First-principles data

compound	case	method	shortest bond of Gd (at its best place at the wall) [Å]	Bader charge of Gd (at its best place at the wall) [e]	shortest bond of Gd (in its preferred domain) [Å]	Bader charge of Gd (in its preferred domain) [e]
gadolinium substituted for hafnium at the head-to-tail 90° domain wall on the (011) plane of HfO2 (space group Pca2_1)	a twin that exchanges b and c, by the operation (a,c,b), charge -1, defect at (0.5, 0.5, 0) of the non-polar parent's cell, one defect per 74 Å² of wall	r2SCAN+rVV10	2.19	2.21	2.17	2.20
gadolinium substituting for aluminum at the 180-degree domain wall on (11-20) in wurtzite AlN	the armchair inversion boundary, charge 0, one defect per 107 Å² of wall	r2SCAN+rVV10	2.18	1.86	2.18	1.86